Q: What does r2SCAN+U+rVV10 give for Pb2V2O7 (P2_1/c) (temperature: 300)?
A: The Γ_4ph/Γ_total of heat-carrying phonons at 300 K (r2SCAN+U, BTE) is 17.0 % and the phonon mean free path at 50% cumulative lattice thermal conductivity at 300 K (BTE, r2SCAN+U) is 8.2 nm.